| Formula | Space group | System | Method | Volume [Å3/atom] |
|---|---|---|---|---|
| trigonal Ge7Si5 | P3m1, trigonal | +1.5% biaxial strain in the (10-10) plane | Tersoff (force field) | 22.0 |